DFT results

According to r2SCAN+rVV10, an orthorhombic (Pca2_1) Hf₀.₅Zr₀.₅O₂(001) ferroelectric capacitor with W(110) electrodes at zero bias (8 cation planes thick, ordered alloy, bcc W strained to fit the film, abrupt single-domain model, polarization counted from cubic fluorite, with Ta in place of the metal of the electrode's first plane at its top interface, polarized toward the top interface, at the interface that the polarization points toward) (remark: not checked against measurements) has an areal density of Zr(film)–Ta(electrode) contacts of 16.4 per nm², a shortest Zr(film)–Ta(electrode) distance of 2.92 Å and a mean contact distance between the film's zirconium and the electrode's tantalum atoms of 3.38 Å.